VHf2Se4S2 (C2/m, #12); rVV10; total magnetic moment per atom: 0.12 μB/atom
(100) Mg6RhAg surface (I4/mmm, #139), 6.8 Å thick; PBEsol; WF: 3.85 eV
La6AsP2Te3 (P-1, #2), neutral interstitial P, simulation box of 36 atoms; r²SCAN; largest displacement of a host atom: 1.015 Å
Zn2PbSnTe4 (P2/m, #10); r²SCAN; heat of formation: -0.28 eV atom⁻¹
CdSnBiSb (I2_12_12_1, #24); r²SCAN; mean atomic volume: 36.5 Å^3/atom
Ni5O8 (C2/m), (100) surface, 9.0 Å film; r²SCAN (remark: not the ground state); ionization potential: 5.52 eV
LaSc2Rh9 (C2/m, #12); PET-OMAD-S (machine-learned potential) (remark: doubtful: the cell is unstable against strain in DFT); bulk modulus B: 184 GPa
ordered In0.25Ga0.25Al0.5N (C2/m, #12), neutral Ga antisite on the In site, simulation box of 32 atoms; optB88-vdW; computed largest energy gap near the Fermi level: 1.920 eV; computed energy gap between occupied and unoccupied states: 1.920 eV